Calculated properties

Within r2SCAN+rVV10, AuAlTe2 [Ibam] is found to have a net spin moment of 0.00 μ_B/atom.
Within r2SCAN+U, Ti₂WO₆ [P3̄1m] is found to have a theoretical min. direct gap of 0.43 eV.
Within r2SCAN+rVV10, the (061) surface of Zr2CuSi4 [Cmcm] is found to have a work function φ of 4.61 eV.
ordered ZnSe₀.₂S₀.₈ [I4̄] (temperature: 300) was studied in Boltzmann equation in r2SCAN, where its orientationally averaged κ_lat at room temperature from r2SCAN equals 23.7 W/(m·K), its worst-direction phonon thermal conductivity kph at room temperature (Boltzmann transport, r2SCAN) equals 23.07 W/(m·K), its highest-to-lowest directional ratio of lattice thermal conductivity κl at room temperature obtained by solving the BTE with r2SCAN force constants equals 1.04, its average frequency-normalised phonon linewidth at room temperature (Boltzmann transport, r2SCAN) equals 1.56 % and its fraction of the phonon thermal conductivity carried by interband tunneling at room temperature (r2SCAN BTE) equals 0.80 %.